Computed values

[transition-state theory on rev-vdW-DF2//r²SCAN+rVV10] amorphous Al2O3 with 7.2 OH per nm², reaction [C2H3O2]* + MoF6 → F* + [C2H3O2]MoF5* at a full inhibitor layer of acetic acid (bound by AcOH + OH* → C2H3O2* + H2O; 5.4 per nm²), less one molecule per cell,, 1.11 nm² cell, gas at 10 Pa (remark: not checked against measurements; from a constrained structure, not a true saddle; one patch of a glass that a learned potential made; the reference layer relaxed to a lower form; the slab has a lower form; with estimated vibrations): log10 of the rate constant of the reaction from the adsorbed state in s⁻¹ (400 °C) = 4.1
[transition-state theory on rev-vdW-DF2//r²SCAN+rVV10] amorphous SiO2 film surface with an areal OH density of 4.1/nm², reaction O-H* + HfCl4 → O-HfCl3* + HCl at a full inhibitor layer of butylphosphonic acid (bound by BuPO3H2 + OH* → PC4H10O3* + H2O; 3.4 per nm²), less one molecule per cell,, 1.45 nm² cell, gas at 10 Pa (remark: not checked against measurements; one patch of a glass that a learned potential made; the slab has a lower form; with estimated vibrations): log10 of the rate constant of the reaction from the adsorbed state in s⁻¹ (250 °C) = 1.7